Calculated properties

tetragonal Ag2MgSiS4 (space group I-4, no. 82), +1.5% biaxial strain in the (001) plane by DFT-PBEsol -> strain normal to the (001) plane -2.196 %
tetragonal ZrHfO4 (space group P-4m2, no. 115), +0.5% biaxial strain in the (001) plane by DFT-PBEsol -> strain normal to the (001) plane -0.205 %
P-AuBr, -0.8% biaxial strain in the (001) plane by PBE+D3(BJ) -> strain normal to the (001) plane 1.066 %
tetragonal MnIr (space group P4/mmm, no. 123), -1.2% biaxial strain in the (001) plane by DFT-PBEsol -> strain normal to the (001) plane 0.995 %
scheelite ThGeO4, -0.75% biaxial strain in the (001) plane by DFT (r2SCAN) -> strain normal to the (001) plane 0.776 %
tetragonal AlFe2Mo (space group I4/mmm, no. 139), -4.5% biaxial strain in the (001) plane by DFT-PBE -> strain normal to the (001) plane 7.168 %
FeGa2Te4 (space group P-42m), +2% biaxial strain in the (001) plane by DFT-PBE -> strain normal to the (001) plane -1.999 %
HfZrN2 (space group P4mm), +2% biaxial strain in the (001) plane by DFT-PBEsol -> strain normal to the (001) plane -0.839 %
tetragonal InAg2N2I (space group I-4m2, no. 119), +0.5% biaxial strain in the (001) plane by DFT-PBEsol -> strain normal to the (001) plane -0.497 %
tetragonal TiZrBa2O6 (space group P4/mmm, no. 123), +1% biaxial strain in the (001) plane by DFT-PBE -> strain normal to the (001) plane -0.620 %
WCu (space group P4/mmm), -2% biaxial strain in the (001) plane by DFT-PBEsol -> strain normal to the (001) plane 2.843 %
tetragonal NaSb (space group P4/mmm, no. 123), +2% biaxial strain in the (001) plane by DFT-PBEsol -> strain normal to the (001) plane -0.719 %